orthorhombic CMoSiTi (Pmm2) by PET-MAD-S 1.6 (machine-learned potential) → shear modulus (Hill average) 81.03 GPa, Young's modulus (Hill average) 211.8 GPa, Poisson's ratio (Hill average) 0.307, longitudinal speed of sound in a polycrystal 7.096 km/s, transverse speed of sound in a polycrystal 3.747 km/s, elastic Debye temperature 527.3 K
rhombohedral S4SeZn5 (R3m) by SevenNet-l3i5 (machine-learned potential) → shear modulus (Hill average) 27.90 GPa, Young's modulus (Hill average) 73.60 GPa, elastic constant C11 112.6 GPa, elastic constant C12 49.08 GPa, elastic constant C13 41.44 GPa, elastic constant C33 120.7 GPa
tetragonal Al2MgSe4 (P-42m) by PET-OMat-S+D3(BJ) (machine-learned potential) → shear modulus (Hill average) 19.04 GPa, Young's modulus (Hill average) 49.95 GPa, elastic constant C11 64.00 GPa, elastic constant C12 48.42 GPa, elastic constant C13 29.35 GPa, elastic constant C33 59.75 GPa
α-CdO4S (Pmn21), under 8 GPa by PET-OMAD-S (machine-learned potential) → shear modulus (Hill average) 31.07 GPa, Young's modulus (Hill average) 85.39 GPa, Poisson's ratio (Hill average) 0.374, longitudinal speed of sound in a polycrystal 5.468 km/s, transverse speed of sound in a polycrystal 2.453 km/s, elastic Debye temperature 368.5 K
Sr2HfSe4 (I4/mmm) by DFT (PBEsol) → shear modulus (Hill average) 21.42 GPa, Young's modulus (Hill average) 56.83 GPa, elastic constant C11 114.1 GPa, elastic constant C12 21.27 GPa, elastic constant C13 29.75 GPa, elastic constant C33 102.2 GPa
Sc4Se3S (Pm-3m) by DFT (PBEsol) → shear modulus (Hill average) 46.14 GPa, Young's modulus (Hill average) 119.1 GPa, elastic constant C11 221.3 GPa, elastic constant C12 31.86 GPa, elastic constant C44 27.22 GPa, Poisson's ratio (Hill average) 0.291
cubic NNd3Sr (Pm-3m) by MACE-MPA-0 (machine-learned potential) → shear modulus (Hill average) 24.46 GPa, Young's modulus (Hill average) 62.64 GPa, elastic constant C11 66.88 GPa, elastic constant C12 37.94 GPa, elastic constant C44 34.76 GPa, Poisson's ratio (Hill average) 0.281
trigonal Ag2LaSb2Sr (P-3m1) by PET-MAD-S 1.6 (machine-learned potential) → shear modulus (Hill average) 26.52 GPa, Young's modulus (Hill average) 67.18 GPa, elastic constant C11 99.73 GPa, elastic constant C12 42.06 GPa, elastic constant C13 30.35 GPa, elastic constant C33 53.18 GPa
monoclinic HNaSn (P21/m) by PET-MAD-S 1.6 (machine-learned potential) → shear modulus (Hill average) 12.31 GPa, Young's modulus (Hill average) 30.86 GPa, Poisson's ratio (Hill average) 0.254, longitudinal speed of sound in a polycrystal 3.186 km/s, transverse speed of sound in a polycrystal 1.831 km/s, elastic Debye temperature 217.7 K
orthorhombic AlCo5 (Cmmm) by MACE-MPA-0 (machine-learned potential) → shear modulus (Hill average) 74.28 GPa, Young's modulus (Hill average) 194.4 GPa, Poisson's ratio (Hill average) 0.309, longitudinal speed of sound in a polycrystal 5.835 km/s, transverse speed of sound in a polycrystal 3.069 km/s, elastic Debye temperature 455.5 K
trigonal Al2HfTi3 (P-3m1) by MACE-MPA-0 (machine-learned potential) → shear modulus (Hill average) 82.35 GPa, Young's modulus (Hill average) 205.9 GPa, elastic constant C11 258.6 GPa, elastic constant C12 96.93 GPa, elastic constant C13 69.22 GPa, elastic constant C33 250.3 GPa
rhombohedral Mg6S2Se5Zn (R3m) by PET-OMAD-S (machine-learned potential) → shear modulus (Hill average) 15.17 GPa, Young's modulus (Hill average) 41.36 GPa, elastic constant C11 75.18 GPa, elastic constant C12 39.97 GPa, elastic constant C13 35.19 GPa, elastic constant C33 82.54 GPa
rhombohedral AsGa5PSb3 (R3m) by PET-OMat-S (machine-learned potential) → shear modulus (Hill average) 30.79 GPa, Young's modulus (Hill average) 76.80 GPa, elastic constant C11 95.96 GPa, elastic constant C12 31.15 GPa, elastic constant C13 23.61 GPa, elastic constant C33 106.9 GPa
CaPd3Ge (P4mm) by PET-OMat-S (machine-learned potential) → shear modulus (Hill average) 32.39 GPa, Young's modulus (Hill average) 87.04 GPa, elastic constant C11 123.3 GPa, elastic constant C12 58.67 GPa, elastic constant C13 83.51 GPa, elastic constant C33 158.5 GPa
TaAl (P-6m2) by PET-OMAD-S (machine-learned potential) → shear modulus (Hill average) 78.99 GPa, Young's modulus (Hill average) 203.9 GPa, elastic constant C11 248.9 GPa, elastic constant C12 147.8 GPa, elastic constant C13 92.61 GPa, elastic constant C33 297.5 GPa
trigonal As3Ga5InP3 (P3m1) by DFT (PBEsol) → shear modulus (Hill average) 41.94 GPa, Young's modulus (Hill average) 105.4 GPa, elastic constant C11 132.1 GPa, elastic constant C12 47.10 GPa, elastic constant C13 32.67 GPa